Simulation summary

formula, case, method, result
"stepped silicon (001)-(2×1) surface, rebonded SB edge structure, all other surface sites capped by H", "reaction SiH3CH3(g) → SiH2CH3* + H* (dissociative adsorption; SiH2CH3 goes to the Ge atom and H to the Si atom) at two neighbouring rebonded atoms at a step's foot (bare Si and bare Ge), 4.73 nm² surface cell", r2SCAN+rVV10, Si-Ge distance at the transition state (a bond that the reaction forms) 3.14 Å; H-Si distance at the transition state (a bond that the reaction forms) 1.73 Å; Si-H distance at the transition state (a bond that the reaction breaks) 1.66 Å; lower bound on the transition state's imaginary frequency 90 cm-1
otherwise H-covered Ge(110), "reaction Si2H6(g) → SiH3* + SiH3* (dissociative adsorption) at two bonded surface atoms (bare Ge and bare Ge), 1.36 nm² cell", r2SCAN+rVV10, "Si-Ge distance at the transition state (a bond that the reaction forms, shorter of two) 2.57 Å; Si-Ge distance at the transition state (a bond that the reaction forms, longer of two) 2.60 Å; Si-Si distance at the transition state (a bond that the reaction breaks) 2.54 Å; lower bound on the transition state's imaginary frequency 179 cm-1"